Computed values

DFT-PBEsol run on Zn4SO7 in F-43m finished: computed energy band gap = 0.00 eV
rev-vdW-DF2 run on AlB5P6 in Amm2 finished: average volume per atom = 17.2 A^3/atom
vdW-DF-cx run on NbReSe4 in P-6m2 finished: DOS near EF (about ±0.2 eV) = 0.753 states/eV per atom
PET-OMAD-S (machine-learned potential) run on Li2Ba2Cd3Sn3 in Cm finished: arithmetic mean of the Voigt and Reuss shear moduli = 17.73 GPa, Young's modulus (Voigt–Reuss–Hill average) = 45.26 GPa